Within r²SCAN, tetragonal Ti2N (space group P42/mnm) (anti-rutile-type structure, in tension along [001], other stresses relaxed) is found to have a distance between the Ti-N neighbours that the load stretches most (at 0% tensile strain) of 2.072 Å, a distance between the Ti-N neighbours that the load stretches most (at 1% tensile strain) of 2.081 Å, a distance between the Ti-N neighbours that the load stretches most (at 2.5% tensile strain) of 2.095 Å, a distance between the Ti-N neighbours that the load stretches most (at 5% tensile strain) of 2.122 Å, a distance between the Ti-N neighbours that the load stretches most (at 7.5% tensile strain) of 2.149 Å and a distance between the Ti-N neighbours that the load stretches most (at 10% tensile strain) of 2.177 Å.